First-principles data

Ga₆N₂P₃As (space group P3m1) was studied in DFT (LDA), where its calculated E_gap (HOMO-LUMO) equals 0.000 eV.
Within DFT-PBEsol, the (010) surface of SmNbO4 (space group C2/c) (5.5 Å film) is found to have an electron work function of 6.48 eV.
Within DFT-r2SCAN, a neutral platinum vacancy (VPt) (site 1 of 4) in Cu₃Pt₂ (space group Pm) (30-site supercell) is found to have a DOS within ~0.4 eV of EF of 0.510 states/eV per atom.
A substitutional antimony impurity at the sulfur site (SbS) (site 3 of 4) in ordered ZnS₀.₅Se₀.₃₇₅Te₀.₁₂₅ (space group P3m1) (substituted fraction x = 1/12) was studied in DFT-PBEsol (remark: doubtful), where its total magnetic moment per cell equals 0.478 μ_B and its maximum spin magnetic moment on a single atom equals 0.101 μ_B.
The (110) surface plane of MoNb₂Ti (space group F-43m) (9.1 Å slab) was studied in r²SCAN+rVV10, where its DOS within ~0.2 eV of EF equals 1.257 states/eV per atom.
Within PBEsol+DMFT, VMgO₃ (space group Cmcm) is found to have a maximum long-time d-shell magnetic moment in the paramagnetic phase of 1.011 μ_B and a largest instantaneous d-shell magnetic moment of 1.585 μ_B.
The (10-10) surface plane of RhYMg (space group P-62m) (18.8 Å slab) was studied in optB88-vdW (remark: doubtful: it includes the strain energy of another functional's geometry), where its surface formation energy equals 1.26 J m-2.
A substitutional silver impurity at the vanadium site (Ag_V) in spinel VMg₂O₄ (substituted fraction x = 1/4) was studied in DFT-r2SCAN, where its DOS within ~0.4 eV of EF equals 0.172 states/eV per atom and its maximum spin magnetic moment on a single atom equals 0.799 μ_B.
Hf₂Cu₂Sc₂AsS₇ (space group P1) (two solute atoms near each other) was studied in WC (remark: doubtful: it includes the strain energy of another functional's geometry), where its defect pairing energy (negative when pairing is favourable) equals -0.881 eV.
A substitutional ruthenium impurity at the indium site (RuIn) (site 2 of 3) in AlIn₂P₃ (space group C2) (substituted fraction x = 1/16) was studied in DFT-HSE06, where its calculated E_gap (HOMO-LUMO) equals 0.681 eV, its total magnetic moment per cell equals 1 μ_B and its maximum spin magnetic moment on a single atom equals 0.559 μ_B.
When Ga5Mg2 (I4/mmm) is measured, a = 8.62, c = 7.11 Å (Ga5Mg2 type). Within DFT-r2SCAN, Ga₅Mg₂ (space group I4/mmm) is found to have a unit-cell parameter a of 8.555 angstrom and a lattice constant c of 7.090 angstrom.
PtZr₂Si₂ (space group P4/mbm) was studied in DFT-PBEsol, where its volume equals 16.5 A^3/atom.